Calculated properties

Q: What does r²SCAN+SOC give for a neutral Sn-site vacancy (site 2 of 3) in Sn₃Ge₁₃ (space group Cm) (32-atom simulation cell, Sn-rich chemical potentials) (remark: doubtful: it includes the strain energy of another functional's geometry)?
A: The defect formation enthalpy ΔHf is 1.82 eV.

Task: estimate the PBEsol result for a neutral S-site vacancy (site 1 of 3) in a sheet of Bi₅SbS₃Te₆ (30-atom cell, chemical potentials of the pure elements).
Answer: defect formation enthalpy ΔHf 1.53 eV

Q: What does HSE06 give for a neutral La-on-Zn antisite in La3Zn2Ga (space group Cmmm) (24-atom cell, from the pure elements) (remark: doubtful: it includes the strain energy of another functional's geometry)?
A: The defect formation enthalpy ΔHf is 1.33 eV.

Task: estimate the optB88-vdW result for a neutral C interstitial in W3Mo5 (space group Im-3m) (32-atom cell, W-rich) (remark: doubtful: it includes the strain energy of another functional's geometry).
Answer: defect formation enthalpy ΔHf 1.90 eV

Q: What does r2SCAN give for a neutral As-site vacancy (next to 2 Ga and 2 In) in InGa₂Al₃As₆ (space group Pmm2) (24-atom cell, chemical potentials of the pure elements)?
A: The defect formation enthalpy ΔHf is 2.94 eV.

Q: What does r²SCAN+rVV10 give for a neutral Ga-site vacancy (site 1 of 5) in In₂Ga₅P₆As (space group P1) (42-atom cell, chemical potentials of the pure elements) (remark: doubtful)?
A: The defect formation enthalpy ΔHf is 4.53 eV.

Q: What does PBEsol give for a neutral Zn antisite on the Mg site in MgHfCuZn (space group F4̄3m) (32-atom cell, chemical potentials of the pure elements)?
A: The defect formation enthalpy ΔHf is 0.07 eV.

Task: estimate the r2SCAN result for a neutral Bi vacancy (site 2 of 3) in MgBi4O8 (space group P-1) (26-atom cell, from the pure elements).
Answer: defect formation enthalpy ΔHf 5.86 eV

Task: estimate the r²SCAN+D3(BJ)-ATM result for a neutral Ca-on-Ba antisite (site 2 of 2) in Ba3CaTe4 (space group Cmmm) (32-atom cell, from the pure elements) (remark: doubtful: it includes the strain energy of another functional's geometry).
Answer: defect formation enthalpy ΔHf 0.51 eV

Q: What does mBEEF give for a neutral C self-interstitial in Ta₄Nb₃VC₈ (space group P2/m) (32-atom cell, chemical potentials of the pure elements) (remark: doubtful: it includes the strain energy of another functional's geometry)?
A: The defect formation enthalpy ΔHf is 4.03 eV.

Q: What does LAK give for a neutral Ga antisite on the Al site in MgZnGa₂Al₂O₈ (space group Imm2) (28-atom cell, chemical potentials of the pure elements) (remark: doubtful: it includes the strain energy of another functional's geometry)?
A: The defect formation enthalpy ΔHf is 2.99 eV.

Q: What does SOGGA give for a neutral Al-site vacancy (site 2 of 5) in GaAl₅N₅P (space group Cm) (36-atom cell, chemical potentials of the pure elements) (remark: doubtful: it includes the strain energy of another functional's geometry)?
A: The defect formation enthalpy ΔHf is 2.23 eV.

Q: What does PBEsol give for a neutral vanadium antisite on the Ru site in VRuCoGa (space group P4mm) (32-atom cell, chemical potentials of the pure elements)?
A: The defect formation enthalpy ΔHf is 0.23 eV.

Task: estimate the r2SCAN result for a neutral Fe antisite on the Pt site (site 1 of 2) in Fe₂Pt₃ (space group Fdd2) (30-atom simulation cell, Pt-rich chemical potentials).
Answer: defect formation enthalpy ΔHf 0.95 eV

Q: What does r²SCAN+SOC give for a neutral In-on-Y antisite (site 2 of 2) in Y2Sc4InN7 (space group Imm2) (28-atom cell, from the pure elements) (remark: doubtful: it includes the strain energy of another functional's geometry)?
A: The defect formation enthalpy ΔHf is 3.90 eV.

Q: What does SCAN+rVV10 give for a neutral F self-interstitial in Ag₅InF₈ (space group I4̄) (28-atom cell, chemical potentials of the pure elements) (remark: doubtful: it includes the strain energy of another functional's geometry)?
A: The defect formation enthalpy ΔHf is -0.96 eV.

Q: What does PBEsol give for a neutral Sb-site vacancy (site 1 of 2) in Ga₂Al₂As₃Sb (space group Cm) (48-atom cell, chemical potentials of the pure elements) (remark: doubtful)?
A: The defect formation enthalpy ΔHf is 2.07 eV.

Task: estimate the MS1 result for a neutral O vacancy (next to 2 Ge and 1 Sc) in Sc4GeO8 (space group C2/m) (26-atom cell, from the pure elements) (remark: doubtful: it includes the strain energy of another functional's geometry).
Answer: defect formation enthalpy ΔHf 4.42 eV

Task: estimate the HSE06 result for a neutral O interstitial in WGeSi (space group I4mm) (36-atom cell, from the pure elements) (remark: doubtful: it includes the strain energy of another functional's geometry).
Answer: defect formation enthalpy ΔHf 1.89 eV

Task: estimate the PBEsol result for a neutral Mo-site vacancy (site 1 of 2) in Ta₃Mo₂ (space group P4/mmm) (40-atom simulation cell, Ta-rich chemical potentials).
Answer: defect formation enthalpy ΔHf 3.01 eV

Q: What does r2SCAN give for a neutral Ni-site vacancy in HfPdNiAl (space group P6₃mc) (32-atom cell, chemical potentials of the pure elements)?
A: The defect formation enthalpy ΔHf is 2.10 eV.

Q: What does HSE06 give for a neutral Mg-on-Cd antisite (site 2 of 5) in Mg3Cd5S8 (space group R3m) (48-atom cell, from the pure elements) (remark: doubtful: it includes the strain energy of another functional's geometry)?
A: The defect formation enthalpy ΔHf is -1.63 eV.

Task: estimate the PBEsol result for neutral interstitial O in Sc₄CoPd₂Zn (space group R3̄m) (32-atom cell, chemical potentials of the pure elements).
Answer: defect formation enthalpy ΔHf -3.59 eV

Task: estimate the LAK result for a neutral O-site vacancy (site 4 of 8) in MgAl₁₀O₁₆ (space group R3m) (27-atom cell, chemical potentials of the pure elements).
Answer: defect formation enthalpy ΔHf 7.20 eV

Q: What does r2SCAN give for neutral interstitial C in Ca₃Ag₂Al₇ (space group R3̄m) (48-atom cell, chemical potentials of the pure elements)?
A: The defect formation enthalpy ΔHf is 1.79 eV.

Q: What does PBEsol give for a neutral Hg vacancy (site 2 of 10) in Hg10SSeTe8 (space group P1) (40-atom cell, from the pure elements) (remark: doubtful)?
A: The defect formation enthalpy ΔHf is 1.49 eV.

Q: What does HSE06 give for a neutral B vacancy in CrGaB2O6 (space group R-3) (40-atom cell, from the pure elements) (remark: doubtful: it includes the strain energy of another functional's geometry)?
A: The defect formation enthalpy ΔHf is 9.81 eV.

Q: What does MS-B86bl give for a neutral In-on-Pd antisite (site 1 of 5) in WPd12In3 (space group P4/mmm) (32-atom cell, from the pure elements) (remark: doubtful: it includes the strain energy of another functional's geometry)?
A: The defect formation enthalpy ΔHf is 0.98 eV.

Q: What does LDA give for a neutral In-site vacancy in a sheet of InTe (indium monotelluride) (36-atom simulation cell, In-rich chemical potentials) (remark: doubtful: it includes the strain energy of another functional's geometry)?
A: The defect formation enthalpy ΔHf is 1.55 eV.

Task: estimate the LDA result for a neutral In-site vacancy (site 1 of 4) in In₄GaAlP₆ (space group P3m1) (48-atom cell, chemical potentials of the pure elements) (remark: doubtful: it includes the strain energy of another functional's geometry).
Answer: defect formation enthalpy ΔHf 4.10 eV

Q: What does r2SCAN give for a neutral Ag-site vacancy (next to 6 Ag and 6 Al) in Ag₄Al₃ (space group Immm) (35-atom simulation cell, Ag-rich chemical potentials)?
A: The defect formation enthalpy ΔHf is 0.77 eV.

Task: estimate the PET-OMat-S+D3(BJ) (machine-learned potential) result for a neutral Te-site vacancy (site 1 of 4) in AsTe₂ (space group P2₁) (36-atom simulation cell, As-rich chemical potentials) (remark: doubtful: it relaxed to a cell whose proportions differ from the given one's by over 8%).
Answer: defect formation enthalpy ΔHf 1.27 eV